Simulation summary

formula  space group  system  functional  remark  isotropic hyperfine parameter a(⁶⁹Ga) [MHz]  Ga-69 dipolar hyperfine constant A_dip (A∥ = A_iso + 2A_dip) [MHz]
wurtzite GaN  P63mc  Mn on Ga's site next to Zn on Ga's site, charge +1, spin 1, about Cs symmetry, nucleus: Ga with 4 N at 1.93 to 2.03 Å, 3.2 Å from the atom with the most spin  DD-PBE0 on HSE06 geometries  the isotropic part lacks core polarization  22.4  1.64